First-principles data

TiFeAl2 in P4/mmm | DFT (r2SCAN) | V/N 14.4 Å³ per atom
monoclinic IrPd₈Pt₂ in C2/m, No. 12 | DFT (r2SCAN) | Ir 5d contribution to N(EF) in states per eV per Ir atom 2.19 | Pd 4d contribution to N(EF) in states per eV per Pd atom 1.13 | Pt 5d contribution to N(EF) in states per eV per Pt atom 1.40
cubic Zr₂Ru₆C in Fm3̄m, No. 225 | DFT (r2SCAN) | ⟨V_Bader⟩(Zr) 12.0 Å³ | ⟨V_Bader⟩(Ru) 16.0 Å³ | ⟨V_Bader⟩(C) 7.4 Å³
orthorhombic YbCd₃O₄ in Cmmm, No. 65 | DFT (r2SCAN) | imaginary part of the interband dielectric function at 0.5 eV 5.0 | imaginary part of the interband dielectric function at 0.75 eV 1.7 | imaginary part of the interband dielectric function at 1 eV 1.6 | imaginary part of the interband dielectric function at 1.25 eV 1.1 | imaginary part of the interband dielectric function at 1.5 eV 0.96 | imaginary part of the interband dielectric function at 2 eV 0.60
trigonal BiScOsO₆ in P3̄1c, No. 163, Mössbauer hyperfine parameters of 189Os | DFT (r2SCAN) | δ(Os) relative to the ¹⁸⁹Ir source -0.76 mm/s
orthorhombic Cs₂Hg₃Se₄ in Ibam, No. 72 | r²SCAN+rVV10 shifted to the HSE06 gap | refractive index n (λ → ∞) 2.43 | optical dielectric constant 5.91 | n at 589 nm 2.66 | long-wavelength Δn 0.139 | birefringence value (Δn) at λ = 589 nm 0.126 | absorption threshold for vertical transitions at α = 1 μm⁻¹ 2.44 eV
monoclinic V₃Co₇ in C2/m, No. 12 | DFT (r2SCAN) | minimum V–Co interatomic distance 2.39 angstrom | shortest Co–Co distance 2.47 angstrom
monoclinic Pb₂IrF₈ in C2/m, No. 12 | DFT (r2SCAN) | V/N 16.3 Å³ per atom
monoclinic NiGeSe in P2₁/c, No. 14 | DFT (r2SCAN) | real relative permittivity (n² − k²) at 633 nm 14 | ε2 at 633 nm 28
orthorhombic Pr₂Ni₂Sn in Immm, No. 71 | DFT (r2SCAN) | C44 18.8 GPa | C55 33.5 GPa | C66 39.8 GPa
hexagonal Ag₂ZnAl₃ in P6₃/mmc, No. 194 | DFT (r2SCAN) | minimum Zn–Al interatomic distance 2.70 angstrom | minimum Ag–Al interatomic distance 2.78 angstrom
monoclinic CsLaSiO₄ in P2₁/m, No. 11 | r²SCAN shifted to the HSE06 gap | refractive index (589 nm, nearly ⊥ ab plane) 1.71 | refractive index along the b axis at 589 nm 1.72 | principal refractive index at 589 nm (4° from a) 1.76